Calculations on a vanadium atom occupying a Sn lattice site in LN-type ZnSnO₃ (1 out of 8) with HSE06 (remark: doubtful) yield a calculated largest gap near E_F of 2.694 eV. In the lab, undoped ZnSnO3 (R3c) shows a band gap of 3.4 eV. With r²SCAN, we obtain for intermetallic RuZn₄Cd₂ (I4/mmm) an average volume per atom of 16.8 Å^3/atom.